DFT results

According to DFT-PBEsol, a neutral Co-site vacancy (site 3 of 4) in TiTa2NbCo8 (P3m1) (vs. pure elements, 36 atoms/cell) has a formation energy of 2.2 eV.
According to DFT-PBE, a neutral native As interstitial in Sb3As (R-3m) (As-rich chemical potentials, 32 atoms per supercell, biaxial ε_∥ = +1.5% in (0001)) (remark: doubtful) has a formation energy of 1.4 eV.